DFT results

Ba2LaBiNi2Ru2O12 (R-3) by r2SCAN meta-GGA → spin-spiral stabilization energy relative to the most stable collinear configuration 0.0 meV per magnetic atom, spin-spiral rotation angle per unit length 0 ° per nm, deviation from collinearity of the nearest mutually rotated spins in the spin spiral 0.00 °, fraction of the spin-twist energy cost canceled by competing exchange interactions 10 %